Calculations on YScAlN$_{3}$ [Imm2] (+2.4% axial strain along [001] at fixed cross-section) with GGA-PBEsol yield a hole eff. mass (directional harmonic avg.) of 0.386 m₀, a strain energy of 7.958 meV/atom and a σ$_{uniaxial}$ (tensile > 0) of 9.256 GPa.

Calculations on a sheet of MoSSe (+1.2% uniaxial strain along a shortest lattice vector) with GGA-PBE (remark: doubtful) yield an ionization energy of 5.3 eV.

Calculations on ordered CdSe$_{0.5}$Te$_{0.5}$ [R3m] with GGA-PBEsol yield a density of 5.747 g/cm³, a mean nearest-neighbour distance of 2.681 Å, a unit-cell parameter a of 4.451 Å, a lattice parameter c of 21.80 Å and a shortest interatomic distance involving Cd of 2.633 Å.

Calculations on Cu2InAlO4 [P-6m2] (at 6 GPa) with PBE+D3 (remark: doubtful: the differences between the cells may be largely numerical noise or rounding) yield an effective mass of electrons of 0.61 m₀.